r²SCAN ΔSCF on HSE06 geometries run on SiO2/Si0.5Ge0.5(001) strained to Si, Si atom (bonded to 1 O at 1.68 Å, 1 Ge at 2.41 Å and 2 Si at 2.41 to 2.58 Å; 1.4 Å from the defect's centre; 0.4 Å into the Si0.5Ge0.5 from the interface) at an O vacancy (charge 0; 0.7 Å into the amorphous SiO2 from the interface) in a stack (remark: atoms' shifts narrowly missed their lab check; one small model of the interface; the alloy is an ordered stand-in; the frozen core made Si's shifts 12% too large in test molecules) finished: Si 2p core-level shift relative to the same atom in the defect-free structure = -0.51 eV
r²SCAN on HSE06 geometries run on ordered Hf0.5Zr0.5O2 (space group Pc), Sc–Ti defect pair (Sc_Hf–Ti_Hf), polar orthorhombic phase, Hf and Zr in alternate (001) planes, charge 0, spin 1/2, about C1 symmetry, nucleus: O with 1 Ti at 1.86 Å, 1 Zr at 2.26 Å and 1 Hf at 2.41 Å, 2.4 Å from the atom with the most spin (remark: a lower, rearranged state exists; in a test radical the isotropic part was over 25% off the all-electron value) finished: isotropic ¹⁷O HFCC = -34.0 MHz, anisotropic ¹⁷O hyperfine coupling constant b (A∥ = a + 2b) = -30.7 MHz
r²SCAN + Kubo-Greenwood on PBEsol geometries run on Zr3Al intermetallic (space group Pm-3m), disorder due to antisite defects, long-range order parameter 0.74, where 1 is ordered and 0 random, atoms at rest, averaged over directions (remark: not checked against measurements) finished: residual resistivity ρ_0 = 122 μΩ·cm
PBE0-D3(BJ)/SMD//B3LYP-D4 run on Si–N bond-breaking reaction of Si(OH)3-NHSiH3 (a cluster representing silicon nitride) with HF and H3PO4 in water, 3 further explicit waters, etchant at 1 mol/L, its parts already together, associative path (remark: this method missed its lab check) finished: Gibbs free energy of the intermediate (adduct) relative to the separated reactants at 25 °C = -18.2 kJ/mol
r2SCAN run on cobalt disilicide (CoSi2) (space group Fm-3m), interstitial Ar diffusion, at rest Ar takes a site of Co and pushes that atom out, at the highest saddle for diffusion in three dimensions, Ar next to 8 Si and 2 Co, host Co displaced off the lattice sites finished: shortest Ar-Si interatomic distance = 2.59 Å, shortest Ar-Co interatomic distance = 2.91 Å, distance from Ar to the nearest ideal Co lattice site (vacant) = 0.34 Å
ωB97M-V/SMD//B3LYP-D4 run on the aqueous cleavage of the Si-O bond of Si(OH)3-OSiH3 (a cluster model of SiO2) by H3PO4, 6 further explicit waters, etchant at 1 mol/L, associative path (remark: this method missed its lab check) finished: electronic energy of the pre-reaction complex with respect to the separated reactants = -53.5 kJ/mol, ΔE_elec of TS1 (Si-O formation) vs. separated reactants = -25.0 kJ/mol, ΔE_elec of the first intermediate (adduct) vs. separated reactants = -33.8 kJ/mol, TS2 electronic energy (H transfer, vs. free reactants) = -17.9 kJ/mol, electronic energy change from the separated reactants to transition state 3 (Si-O bond dissociation) = -3.0 kJ/mol, product complex (PC) electronic energy relative to infinitely separated reactants = -44.8 kJ/mol
RPBE//rev-vdW-DF2 run on CH3C(CH2)OH adsorbed on Al-terminated NiAl(100) (remark: the same calculation in rev-vdW-DF2 missed its lab check) finished: ΔE_ads (negative for stable adsorption) = -1.31 eV, formation energy relative to CH4(g), H2O(g) and H2(g) = 2.41 eV
r²SCAN+rVV10 run on amorphous InGaZnO4 surface at a coverage of 6.9 OH per nm², Ta atom (in C12H29N3Ta; bonded to 3 N, and to 2 O of the surface) of the adsorbed product of the step O-H* + Ta(NtBu)(NEt2)3 → O-Ta(NtBu)(NEt2)2* + HNEt2, coverage 0.86 per nm² (remark: one small patch, and a learned potential made the glass; the surface is metastable, as it has a lower form; the product may have lower forms) finished: smallest bond length d(Ta–N) = 1.77 Å, longest Ta–N bond length = 2.28 Å, shortest adsorbate–surface Ta–O distance = 2.02 Å, Ta-O bond length to surface (max) = 2.08 Å, height relative to the topmost heavy atom of the surface before adsorption = 1.0 Å
LAK on r²SCAN geometries run on a-In–Ga–Zn–O with cation ratio In:Ga:Zn = 3:1:2, O atom (bonded to 2 In and 1 Ga; 3.11 Å from the defect) at an O vacancy with one H 3.6 Å away (charge -1; as H on metal; the missing O was bonded to 3 In and 1 Ga; the metals nearest to the vacant site are Zn at 1.5 Å, Ga at 1.6 Å, In at 2.5 Å, Zn at 2.8 Å and Zn at 3.5 Å) (remark: such values missed their lab check; a learned potential made the glass; it may ionize in a larger cell; metals trap two of the electrons, and in HSE06 such forms are almost never as stable as charge +1) finished: C_Q(¹⁷O) = 4.24 MHz
ωB97M-V/SMD//B3LYP-D4 with no outer waters run on aqueous conversion of [Sn(C6H4O2)2(H2O)2] (distorted octahedral, singlet, ligand bound by 4 phenolic O) to [Sn(C6H4O2)2(H2O)3] (pentagonal bipyramidal, singlet, ligand bound by 4 phenolic O), balanced by liquid water; ligand, in any protonation state: catecholate (remark: not checked against measurements) finished: standard Gibbs free energy change at 25 °C = 24.8 kJ/mol
r²SCAN+rVV10 run on free-standing (100) slab of polar orthorhombic (Pca21) Hf0.5Zr0.5O2 with 6 cation layers, polar axis c, Hf and Zr in alternate planes, 1×2 cell, bare, doped with 2 Nd for Hf and 1 O vacancy per 51 Å² cell, dopants in the middle layers (remark: not checked against measurements; the doped film is only metastable) finished: average ECN of Nd = 7.3, mean distance from Nd to its bonded neighbours = 2.391 Å, avg. Nd partial charge (Bader) = 2.15 e, shortest Nd–Nd distance = 5.05 Å, closest Nd-to-O-vacancy distance = 1.98 Å, average bond vector change in regions remote from the dopants = 0.09 Å
HSE06-D3(BJ) on r²SCAN+rVV10 geometries run on a bilayer of GaSe-type Ga2SeTe (Se-Ga-Ga-Te from the bottom) on SnSe2 in AbC CbbC stacking, sites lettered from the bottom, anions in capitals, strained to a common lattice (remark: not checked against measurements; sensitive to the layer spacing, which this method didn't relax) finished: energy relative to AbC AccA stacking = 123.61 meV per unit cell